First-principles data

Formula  Theory  Valence offset (film less substrate) [eV]  Conduction offset (film less substrate) [eV]
tetragonal ZrO₂ (101) covered by rhombohedral AgScO₂ (11-20)  r²SCAN+rVV10 with HSE06 band edges  1.53  -0.637